First-principles data

According to HSE06, Sc on Ga's site next to interstitial H in wurtzite GaN (P63mc) (in its lowest form at each charge) (remark: not checked against measurements) has a relaxation volume in charge state +1 with the Fermi level at the valence band maximum of 8.6 Å3, a defect relaxation volume in charge state +1 at EF = E_CBM of 14.7 Å3, a rate of change of the formation energy with equibiaxial tensile strain in (001), charge +1, Fermi level at the top of the valence band of -202 meV/%, a strain derivative of the defect formation energy for uniaxial stress along [100] (tensile strain positive), charge state +1, EF at the VBM, minimum over defect orientations of -87 meV/% and a formation energy change per unit tensile strain under [100] uniaxial stress, highest value over orientations, q = +1, EF at the valence band maximum of -60 meV/%.